First-principles data

## cassiterite (SnO₂), defect pair of a Ga-on-Sn substitution and a N-on-O substitution, charge +4, C1 symmetry
r2SCAN results
average distance between the defect N atom and 2 neighboring O atoms: 1.266 Å
total spin moment m_spin: 0 μ_B

## α-cristobalite SiO₂(101) surface with a coverage of 4.9 Cl/nm², etch step (*O)SiCl3 + Cl2(g) → *OCl + SiCl4(g) (Cl2 breaking the last Si-O back bond; once the site has reacted with 2 HCl), 1.63 nm² cell
r2SCAN+rVV10 results
remark: this method missed its lab check on barriers; a lower path may exist
forward barrier from the adsorbed state: 2.72 eV
E(TS) − E(separated reactants): 2.45 eV
reverse barrier from the adsorbed products: 1.39 eV
largest forward energy span between any two states of the reaction profile, including desorption: 2.72 eV

## clean monoclinic ZrO₂(-111) surface, C atom (bonded to 3 H and N; one of 2 alike) of intact adsorbed HNMe2, coverage 0.75 per nm²
HSE06 ΔSCF on r2SCAN+rVV10 geometries results
remark: its lab check passed, but had no case like this
binding energy Eb of the carbon 1s level with respect to the vacuum level of the surface without adsorbates (calibrated to one measured line): 291.26 eV

## cubic Y₂O₃ (Ia-3), defect pair of a Ge-on-Y substitution and a vacancy on the O sublattice, charge -1, on the Y site with 6 O at 2.25 to 2.33 Å
r2SCAN results
Bader charge of one O atom 3.5 Å from the defect center: -1.49 e
Bader charge of one Y atom 3.6 Å from the defect center: 2.15 e
Bader charge of one O atom 3.6 Å from the defect center: -1.42 e
Bader charge of one O atom 3.7 Å from the defect center: -1.49 e
Bader charge of one Y atom 3.7 Å from the defect center: 2.16 e
Bader charge of one Y atom 4.1 Å from the defect center: 2.21 e

## the aqueous cleavage of the Si-O bond of Si(CH3)2-O in the ring Si(CH3)2O(SiH2O)3 (a cluster model of a low-k organosilicate) by water (helped by H3PO4), 3 further explicit waters, etchant at 1 mol/L, direct path with no adduct
PBE0-D3(BJ)/SMD//B3LYP-D4 results
remark: this method missed its lab check
Gibbs free energy barrier at 25 °C (largest rise from the reactants or any preceding minimum): 104.3 kJ/mol
log10 of the reaction rate per bond in 1/s from the Eyring equation at 25 °C with 1 M etchant: -5.5

## ZnInGaO₄ (R3m), B-on-Ga substitution, ordered model, neutral, 1e20 defects/cm³
HSE06 (partly with r2SCAN force constants) + T-matrix and Boltzmann transport results
remark: the same calculation in r2SCAN missed its lab check; the real, disordered material conducts heat much less well
avg. phonon-defect relaxation rate 1/τ_def (f = 1.5 THz): 2.1 ns⁻¹

## NH₃* dissociation into NH₂* and H* on Si-terminated NbSi₂(10-12) with 5.9 preadsorbed N atoms per nm², 1.53 nm² cell
harmonic transition-state theory on rev-vdW-DF2 results
remark: this method missed its lab check on clean surfaces' barriers; the surface itself rearranges; the layer rearranges into a lower form than its reference; an adsorbed state may be short-lived; the layer has a lower arrangement that the search missed; counts from the reactant's rearranged layer; the top may be too high, as its layer is in a higher form than the reactant's
log10 of the rate constant of the forward reaction in s⁻¹ at 200 °C: 2.1
log10 of the rate constant of the forward reaction in s⁻¹ at 300 °C: 3.8
log10 of the rate constant of the forward reaction in s⁻¹ at 400 °C: 5.0

## gaseous TeCl(NEt2), name: chloro(diethylamido)tellurium
binary-encounter-Bethe (BEB) theory on Hartree-Fock orbitals with an ωB97M-V threshold results
remark: this method missed its lab check
maximum total electron-impact ionization cross section: 20.5 Å²

## amorphous InGaZnO_x (In/Ga/Zn molar ratio 5/1/3), Zn atom (neighbours O at 1.96, 1.97 and 2.01 Å; H at 1.66 Å; nearest metal Zn at 2.75 Å; 1.66 Å from the defect) at an O vacancy holding one H (charge -1; as H on metal; the missing O was bonded to 2 In and 2 Zn; nearest metals Zn at 1.7 Å, Zn at 2.0 Å, In at 2.3 Å, In at 2.4 Å and Ga at 3.5 Å)
LAK ΔSCF on r2SCAN geometries results
remark: not checked against measurements; a learned potential made the glass; it may ionize in a larger cell; metals trap two of the electrons, and in HSE06 such forms are almost never as stable as charge +1; without the cell's charged background, about 0.2 eV higher per unit of positive charge
Zn 2p core-level shift (CLS) from the mean Zn binding energy in the pristine film: 0.66 eV

## B1 ZrN, diffusion of the Nb_Zr-V_Zr complex, path: the lowest for long-range travel
PBEsol results
remark: a rival form or path lies close; not checked against measurements
lowest principal component of the activation elastic dipole tensor, transition state minus the orientation average of the ground state (positive if the crystal expands): 2.2 eV
intermediate principal value of the saddle-point elastic dipole tensor relative to the orientation-averaged ground state (positive = expansive): 9.3 eV
highest principal value of the activation elastic dipole tensor (saddle point minus orientation-averaged ground state, positive for expansion): 27.5 eV

## 3C-SiC (F-43m), native C interstitial, 3C polytype, charge 0, D2d symmetry, local vibrational mode: the 2nd highest of 2, 2-fold degenerate
PBEsol at r2SCAN's lattice results
remark: the ground state's spin is unsure
mode frequency (harmonic): 998 cm-1

## argutite (GeO₂), Nb-on-Ge substitution, in its lowest form at each charge
r2SCAN results
remark: the supercell may bias an open shell's anisotropy; not checked against measurements
strain derivative of the formation energy in charge state 0 under tensile biaxial strain in the (001) plane: -90 meV/%
∂E_form/∂ε for [100] uniaxial loading with free lateral relaxation, tensile strain positive, charge 0: -24 meV/%

## bare Pt(111), C atom (in C12H9Co2O6; bonded to C and 2 Co, and to Pt of the surface) of reacted dicobalt hexacarbonyl tert-butylacetylene (split into C12H9Co2O6 (on Pt) and H (on Pt)), coverage 0.94 per nm²
RPBE ΔSCF on r2SCAN+rVV10 geometries results
remark: not checked against measurements; other products may be lower
core-level C 1s binding-energy shift (relative to C bonded to H, C and 2 Co in gaseous CCTBA, after adding the adsorbate-free surface's work function): -1.12 eV

## the reaction OH* → H* + O* on Si-terminated Mo3Si(110) precovered with 11.8 O per nm², 1.35 nm² cell
harmonic transition-state theory on RPBE//rev-vdW-DF2 results
remark: the surface itself rearranges; the layer has a lower arrangement that the search missed; the layer rearranges into a higher form than its reference, and a lower one may exist
log10 of the rate constant of the forward reaction in s⁻¹ at 200 °C: -6.1
log10 of the rate constant of the forward reaction in s⁻¹ at 300 °C: -2.9
log10 of the rate constant of the forward reaction in s⁻¹ at 400 °C: -0.6

## clean 2×1-reconstructed Si(001) surface, band of the Ge-H stretch of GeH bonded to three Si (one mode per cell) at the reacting site after the step NH3(g) → NH2* + H* (at neighbouring atoms of two dimers in one row (bare Ge and bare Ge)), 2.4 nm² cell
rev-vdW-DF2 results
remark: not checked against measurements; the product may have lower forms
surface-normal component of the infrared intensity per cell: 15 km/mol

## Cl solute at the fcc Ir Σ5 (001) twist boundary, substituting for Ir, 1.35 solute atoms per nm²
r2SCAN results
nearest-neighbor Cl-Ir distance (shortest): 2.23 Å
chlorine solute charge by Bader partitioning: -0.35 e
extra boundary-normal displacement of the grains compared with the clean boundary (positive = expansion): 0.03 Å

## Ni₃Si (Pm-3m), Cu-on-Si substitution, rich limits set by the pure elements or spontaneous vacancies, ignoring other compounds
optB86b-vdW on r2SCAN geometries results
remark: not checked against measurements
solution energy of Cu under Ni-rich conditions, relative to bulk Cu: 0.42 eV
solution energy of Cu under Si-rich conditions, relative to bulk Cu: 2.23 eV

## abstraction reaction Ti(CH₃)Cl₃ + Cl → Ti(CH₂)Cl₃ + HCl in the gas phase
PBE0-D3(BJ)//ωB97X-D3(BJ) results
remark: the same calculation in ωB97M-V missed its lab check on transition metals' reaction enthalpies
298 K reaction enthalpy: -19.9 kJ/mol

## clausthalite (PbSe), interstitial K atom
DD-RSH-CAM + a hydrogenic model with r2SCAN's band mass results
remark: a lower state may be missing; the guest may have taken a host atom's site; spin-orbit coupling matters here, and is left out; this method missed its lab check
(0/1+) thermodynamic transition level above the valence band edge: 0.54 eV
(0/1+) thermodynamic transition level below the conduction band edge: 0.00 eV

## gaseous VO2Cl, name: chlorodioxovanadium
binary-encounter-Bethe (BEB) theory on G0W0 levels//ωB97X-D3(BJ) results
remark: not checked against measurements
maximum total electron-impact ionization cross section: 9.51 Å²
incident electron energy at maximum ionization cross section: 88 eV

## CNH₂* → CNH* + H* on the Al-terminated NiAl(100) surface
optB88-vdW//rev-vdW-DF2 results
remark: not checked against measurements
reaction energy relative to isolated adsorbed species, without coadsorbate interactions: -1.09 eV

## 5-atom Cu cluster on the bare IrO₂(110) surface, lowest form found, unreacted with the surface
r2SCAN+rVV10 results
remark: this method missed its lab check; may include a change of the surface itself; the thin slab distorts
island binding energy per atom with respect to well-separated adatoms (> 0 if bound): 0.50 eV
ΔE for detaching one adatom to infinite separation on the surface: 0.36 eV
energy per atom relative to the bulk metal: 0.29 eV
binding energy per atom relative to free atoms (positive = bound): 3.85 eV
E_frag (3 + 2 atoms, fragments adsorbed): 0.47 eV

## antipolar o-Hf₀.₅Zr₀.₅O₂ (Pbca) with 6.25% Ca cation substitution compensated by 3.12% vacancies on the O sublattice, clamped to the polar phase's (111) plane at 0% biaxial strain, in its own lowest orientation, one quasi-random Hf15Zr15Ca2O62 cell
r2SCAN+rVV10 results
average QTAIM atomic charge of Ca: 1.59 e
average QTAIM atomic charge of Hf: 2.72 e
average QTAIM atomic charge of Zr: 2.68 e
average QTAIM atomic charge of O: -1.36 e

## Sb solute at the Σ5(310)[001] STGB in bcc Mo, substituting on the most compressed Mo site, one solute atom per 0.78 nm²
r2SCAN results
remark: this method missed its lab check
segregation energy from substitutional solution in bulk molybdenum (negative when the solute is bound): 0.02 eV